Computed values

r²SCAN+D3(BJ)-ATM gives the point defect V_Ga[0] in PdCuGaO4 in Imma, No. 74 (28-atom cell, from the pure elements) a defect formation enthalpy ΔH_f of 6.00 eV.
GAM predicts that the point defect V_Te[0] in Ir2AuTe4 in Fd-3m, No. 227 (56-atom cell, from the pure elements) has a defect formation enthalpy ΔH_f of 1.60 eV.